Simulation summary

formula  case  method  remark  electron binding energy of occupied level 8, numbered downward from the highest with degenerate levels taken together [eV]  electron binding energy of occupied level 9, numbered downward from the highest with degenerate levels taken together [eV]  electron binding energy of occupied level 10, numbered downward from the highest with degenerate levels taken together [eV]  electron binding energy of occupied level 11, numbered downward from the highest with degenerate levels taken together [eV]  electron binding energy of occupied level 12, numbered downward from the highest with degenerate levels taken together [eV]  electron binding energy of occupied level 13, numbered downward from the highest with degenerate levels taken together [eV]
gaseous GaH3(SMe2)  name: (dimethyl sulfide)trihydridogallium  G0W0@ωB97X-D3(BJ)//ωB97X-D3(BJ)  not checked against measurements  16.2  16.5  20.6  23.7  24.9  26.1